Task: estimate the DFT (PBEsol) result for In2GaAlO4 (P-3m1) (remark: doubtful).
Answer: elastic constant C44 51.54 GPa, Poisson's ratio (Hill average) 0.261, longitudinal speed of sound in a polycrystal 6.284 km/s, transverse speed of sound in a polycrystal 3.576 km/s and elastic Debye temperature 514.4 K

Task: estimate the PET-OMat-S (machine-learned potential) result for NbAl5 (P6_322).
Answer: elastic constant C44 94.76 GPa, Poisson's ratio (Hill average) 0.201, longitudinal speed of sound in a polycrystal 7.357 km/s, transverse speed of sound in a polycrystal 4.500 km/s and elastic Debye temperature 583.3 K